1. bilayer of WSiGeN4 (N-Ge-N-W-N-Si-N from the bottom) on MoSi2N4 in AbBcBbA CaAbAaC stacking, sites labeled bottom to top, uppercase for anions and lowercase for cations, strained to the same lattice parameter: HSE06-D3(BJ) on r2SCAN+rVV10 geometries (remark: not checked against measurements; sensitive to the layer spacing, which this method didn't relax) energy relative to AbBcBbA BcCaCcB stacking 6.64 meV per unit cell